Calculated properties

Crystal & Symmetry & Case & Theory & Remark & Result & lab value \\
\hline
ordered Hf$_{0.5}$Ti$_{0.5}$S$_2$ & P2/m & hole carriers & HSE06 with spin–orbit coupling & - & thermoelectric power at 900 K and a carrier density of 1e+18 cm⁻³ 599 μV K⁻¹; thermoelectric power at 900 K and a carrier density of 1e+19 cm⁻³ 502 μV K⁻¹; thermoelectric power at 900 K and a carrier density of 1e+20 cm⁻³ 307 μV K⁻¹; thermoelectric power at 900 K and a carrier density of 1e+21 cm⁻³ 129 μV K⁻¹ & - \\
pyrochlore V$_2$Er$_2$O$_7$ & - & - & r2SCAN+U & without LO-TO splitting & maximum zone-center phonon frequency (no LO-TO splitting) 759 cm^-1 & - \\
BeCdSe$_2$ & Pmc2$_1$ & T = 300 K & r2SCAN & - & lattice thermal conductivity κ$_L$ in the a direction 9.9 W/(m K); κ$_{lat}$ (b axis) 7.3 W/(m K); lattice thermal conductivity along the c axis 7.5 W/(m K) & - \\
CaSiO$_3$-walstromite & - & - & r2SCAN & - & ε$_∞$ 2.80; ε$_{ion}$ 5.82; refractive index (RI) 1.67; refractive index anisotropy (Δn) 0.031; sub-bandgap reflectance 0.063; α$_e$ 5.61 Å³ per formula unit & refractive index 1.61 (wollastonite, at 589 nm, anisotropic crystal), size of the birefringence 0.014 (wollastonite, single crystal, at 589 nm) \\